crystal, case, functional, remark, "EB(C 1s) (EF = 0, calibrated to one experimental line) [eV]"
clean Cu(111), "C atom (in C11H10Co2O5; bonded to O and Co) of the adsorbed product of the step CCTBA → CO* + C11H10Co2O5* (CCTBA dissociates at its Co-C bond), surface coverage 1.14 nm⁻²", r2SCAN ΔSCF on r2SCAN+rVV10 geometries, "its lab check passed, but had no case like this; the product may have lower forms", 286.55
clean W(110), "C atom (bonded to 2 H, C and Al, and to W of the surface; C-C 1.52 Å, C-Al 2.16 Å, C-surface W 2.44 Å) of intact adsorbed AlEt3, surface coverage 0.88 nm⁻²", PBEsol ΔSCF on r2SCAN+rVV10 geometries, "its lab check passed, but had no case like this; at best metastable, as a reacted form is lower", 284.29